Simulation summary

When lithium tin germanide (Li<sub>3</sub>SnGe<sub>2</sub>) (Cmmm, #65) is calculated with r2SCAN, from the optical spectrum, the plasma energy of the free electrons is 8.75 eV.
When ruthenium vanadium oxide (RuVO<sub>4</sub>) (Cmmm, #65) is calculated with r2SCAN, from the optical spectrum, the plasma energy of the free electrons is 3.50 eV.
We ran r2SCAN, from the optical spectrum on Ag2WMoO6 (Fm-3m) and found that its plasma energy of the free electrons is 4.80 eV.
When Pd5Te2 (C2/m) is calculated with r2SCAN, from the optical spectrum, the plasma energy of the free electrons is 4.10 eV.
When lanthanum tin selenide (LaSnSe) (P4/nmm, #129) is calculated with r2SCAN, from the optical spectrum, the plasma energy of the free electrons is 4.86 eV.
We ran r2SCAN, from the optical spectrum on Ca4TlPb3 (I4/mmm) and found that its plasma energy of the free electrons is 4.99 eV.
We ran r2SCAN+rVV10, from the optical spectrum on zinc indium tin oxide (ZnIn<sub>22</sub>SnO<sub>32</sub>) (R3m, #160) and found that its plasma energy of the free electrons is 2.19 eV.
We ran r2SCAN, from the optical spectrum on Nd<sub>4</sub>SbTe<sub>3</sub> (Pm-3m, #221) and found that its plasma energy of the free electrons is 4.85 eV.